First-principles data

Crystal & System & Method & Remark & Ionization potential [eV] \\
\hline
HfSeTe & 2D form & DFT-r2SCAN & - & 5.02 \\
MoW$_2$S$_3$Se$_3$ & 2D form & HSE03 & doubtful & 5.63 \\
Sn$_3$PbO$_4$ & 2D form, +1.2% uniaxial strain along the shortest lattice vector & HSE06@PBE & doubtful & 5.29 \\
titanium dibromide & 2D form & DFT (LDA) & - & 4.51 \\